With r2SCAN+rVV10, we obtain for a free-standing (101) film of 8 cation layers cut from polar orthorhombic (Pca21) HfO2 (polar axis c, with 3 HF taken up on each face per 36 Å² cell) (remark: not checked against measurements; the bare film is only metastable; it may have no barrier to the lower form; sensitive to the arrangement of H; only metastable) a change in ionization potential relative to the bare film (from the bulk VBM, averaged over both surfaces) of 0.35 eV. With r2SCAN+rVV10, we obtain for a vacuum-separated Hf0.5Zr0.5O2 (100) slab containing 8 cation planes and constructed from the tetragonal structure (space group P42/nmc) (cations ordered in alternating Hf and Zr planes, 3 NH3 added to each face of the 37 Å² surface cell, Miller indices for a 3.6 × 3.6 × 5.2 Å cell) (remark: not checked against measurements; the bare film is only metastable; some molecules are loosely bound and turn easily; sensitive to the arrangement of H) a change in ionization potential relative to the bare film (from the bulk VBM, averaged over both surfaces) of -1.72 eV.